Calculated properties

Compound & Space group & Case & Method & Remark & Result \\
\hline
As substitutional at the W site of freestanding single-layer 2H-WS2 & - & - & dielectric-dependent range-separated hybrid r2SCAN & such values missed their lab check & trap level Et − Ev (-/2-) 2.96 eV; trap depth Ec − Et (-/2-) -0.03 eV; ε(-1/-2) − E_vac -3.47 eV \\
bare (100)-oriented germanium surface with asymmetric dimers in a primitive (2×2) pattern & - & C atom (bonded to H, N and C; C-N 1.34 Å, C-C 1.41 Å) of intact adsorbed pyrrole, at a coverage of 0.78/nm² & r2SCAN ΔSCF on r2SCAN+rVV10 geometries & not checked against measurements & initial-state part of the C 1s shift (relative to C bonded to H, N and C in gaseous pyrrole) 2.13 eV \\
gas-phase dissociative ionization e⁻ + GaMe2Ph → GaMePh⁺ + CH3 + 2 e⁻ & - & - & CCSD(T)//ωB97X-D3(BJ) & not checked against measurements & 0 K thermochemical threshold energy 9.19 eV \\
clean anatase TiO2(101) & - & C atom (bonded to 3 H and S) of intact adsorbed MeSH, at a coverage of 0.86/nm² & r2SCAN ΔSCF on r2SCAN+rVV10 geometries & not checked against measurements & core-level C 1s binding-energy shift (relative to C bonded to 3 H and S in gaseous MeSH) -0.51 eV; initial-state part of the C 1s shift (relative to C bonded to 3 H and S in gaseous MeSH) 0.87 eV; final-state (screening) part of the C 1s shift (relative to C bonded to 3 H and S in gaseous MeSH) -1.38 eV \\
elementary step IrH(PF3)4* → IrH(PF3)3* + PF3* on Ir(111) at an P precoverage of 5.0 nm⁻² & - & in-plane cell area 1.61 nm² & harmonic transition-state theory on r2SCAN+rVV10//rev-vdW-DF2 & the same calculation in rev-vdW-DF2 missed its lab check on clean surfaces' barriers & decadic logarithm of the forward rate coefficient in s⁻¹ at 200 °C 4.5; decadic logarithm of the forward rate coefficient in s⁻¹ at 300 °C 6.0; decadic logarithm of the forward rate coefficient in s⁻¹ at 400 °C 7.0; log10 of the reactive uptake coefficient per gas-surface collision at T = 300 °C -5.9 \\
monoclinic ZrO2 & P21/c & complex of a lanthanum-for-zirconium substitution and a chlorine-for-oxygen substitution, charge -1, spin 1/2, on the O site with 3 Zr at a mean 2.09 Å, about C1 symmetry, nucleus: Cl with 2 Zr at 2.46 to 2.49 Å, 2 O at 2.60 to 2.67 Å and 1 La at 2.78 Å, part of the defect, 2.49 Å from the atom with the most spin & DD-PBE0 on HSE06 geometries & - & N↑ − N↓ in the atom's Voronoi cell 0.014 electrons \\
c-In2O3 & - & complex of an indium monovacancy and a hafnium-for-indium substitution, charge -1, spin 1/2, on the In site with 6 O at a mean 2.18 Å and the In site with 6 O at a mean 2.19 Å, about C1 symmetry, nucleus: In with 6 O at 2.06 to 2.30 Å, 2.3 Å from the atom with the most spin & r2SCAN on HSE06 geometries & this charge is never the stable one; the isotropic part lacks core polarization & isotropic part of the ¹¹⁵In hyperfine interaction -161 MHz; ¹¹⁵In dipolar hyperfine coupling T (A∥ = A_iso + 2T) -2.43 MHz \\
tetragonal ZrSiO4 & I41/amd & complex of an oxygen monovacancy and a fluorine-for-oxygen substitution, charge -2, spin 1/2, about Cs symmetry, nucleus: Zr with 6 O at 2.11 to 2.33 Å and 1 F at 2.26 Å, 3.38 Å from the atom with the most spin & PBEsol on HSE06 geometries & hardly checked against measurements for such a metal; the orbital term is left out, and may be large; the isotropic part lacks core polarization & b(⁹¹Zr) (axial hf coupling, A∥ = a + 2b) 1.93 MHz \\
m-HfO2 & - & complex of a tungsten-for-hafnium substitution and a scandium-for-hafnium substitution, lowest-energy structure taken separately for each charge & DD-r2SCAN & the supercell may bias an open shell's anisotropy; not checked against measurements & strain derivative of the formation energy in charge state 0 under tensile biaxial strain in the (001) plane 96 meV/%; strain derivative of the defect formation energy under uniaxial tension along [100], charge state 0 28 meV/% \\
CaMgSi2O6 in the amorphous state & - & one H2 molecule, min.-energy site, 1 cell, d(center–nearest atom) = 2.6 Å in pristine glass, min. contact d(H···O) = 2.42 Å & rev-vdW-DF2 on r2SCAN+rVV10 geometries & not checked against measurements; a learned potential made the glass & dissolution energy (referenced to the free gas, negative if favorable) -0.17 eV \\
HfZrO4 & Pc & strontium-for-hafnium substitution, polar orthorhombic phase, Hf and Zr in alternate (001) planes, charge -1, spin 1/2, about C1 symmetry, nucleus: Sr with 8 O at 2.32 to 3.06 Å, part of the defect, 2.34 Å from the atom with the most spin & PBEsol on HSE06 geometries & this charge is never the stable one; the isotropic part lacks core polarization & strontium-87 Fermi-contact hyperfine coupling -13.9 MHz; dipolar hyperfine coupling constant T of ⁸⁷Sr (A∥ = a_iso + 2T) -6.79 MHz \\
ferroelectric orthorhombic (Pca2_1) Hf0.5Zr0.5O2(111) sandwiched between short-circuited Pt(111) electrodes & - & 6 cation planes thick, ordered alloy, fcc Pt strained to fit the film, abrupt single-domain model, polarization counted from cubic fluorite, with W in place of all the outermost cations and 1 O added for each outermost cation at its top interface, polarized away from the top interface, planes counted from the interface that the polarization points away from & r2SCAN+rVV10 & not checked against measurements; an electrode reconstructed; the film became distorted at an interface & out-of-plane polar shift between the cation and anion sublattices at cation layer 1 -0.19 Å; out-of-plane polar shift between the cation and anion sublattices at cation layer 2 0.17 Å; out-of-plane polar shift between the cation and anion sublattices at cation layer 3 0.16 Å; out-of-plane polar shift between the cation and anion sublattices at cation layer 4 0.17 Å; out-of-plane polar shift between the cation and anion sublattices at cation layer 5 0.17 Å; out-of-plane polar shift between the cation and anion sublattices at cation layer 6 0.23 Å \\
gaseous Sn(NEtMe)4 & - & name: tetrakis(ethylmethylamido)tin & binary-encounter-Bethe (BEB) theory on G0W0 levels//ωB97X-D3(BJ) & not checked against measurements & 50 eV total electron ionisation (EI) cross-section 48.7 Å²; 70 eV total electron ionisation (EI) cross-section 51.1 Å²; 100 eV total electron ionisation (EI) cross-section 49.4 Å²; 200 eV total electron ionisation (EI) cross-section 38.7 Å²; 500 eV total electron ionisation (EI) cross-section 22.5 Å²; 1000 eV total electron ionisation (EI) cross-section 13.6 Å² \\
wurtzite GaN & P63mc & complex of a manganese-for-gallium substitution and a fluorine-for-nitrogen substitution, charge -1, spin 5/2, about C1 symmetry, nucleus: Ga with 4 N at 1.91 to 1.96 Å, 3.19 Å from the atom with the most spin & PBEsol on HSE06 geometries & the isotropic part lacks core polarization & ⁶⁹Ga isotropic hyperfine coupling 13.1 MHz; b(⁶⁹Ga) (axial hf term, A∥ = a + 2b) 0.77 MHz \\
the reaction SiH2Cl2* → SiHCl2* + H* on Si-terminated Mo3Si(110) precovered with 8.9 Si per nm² & - & 1.35 nm² cell & RPBE//rev-vdW-DF2 & not checked against measurements & reaction energy relative to isolated adsorbed species, without coadsorbate interactions -0.88 eV \\
a-InGaZnO (In:Ga:Zn = 2:3:1) & - & Ga atom (with a share of the trapped electrons; neighbours O at 1.90, 1.93 and 1.95 Å; nearest metal In at 2.60 Å; 1.97 Å from the defect) at an O vacancy holding one H (charge -1; as H on metal; the missing O was bonded to 1 In, 2 Ga and 1 Zn; nearest metals In at 1.6 Å, Ga at 2.0 Å, Ga at 2.1 Å, Zn at 2.7 Å and Ga at 3.5 Å) & DFT (r2SCAN) & a learned potential made the glass; it may ionize in a larger cell; metals trap two of the electrons, and in HSE06 such forms are almost never as stable as charge +1 & change in s-orbital occupation in the atomic sphere relative to the same atom in the defect-free structure 0.13 \\